When interstitial H atom in the vicinity of the a-HfO2/a-InGaZnO4 interface (0.3 Å inside a-HfO2 from interface 1, coordinated by 1 O (q = +1) or by 1 In and 1 Zn (q = -1)) is calculated with r2SCAN (remark: one site in one model; shallow levels aren't counted), the only stable charge state within the gap of amorphous InGaZnO4 is 1 e.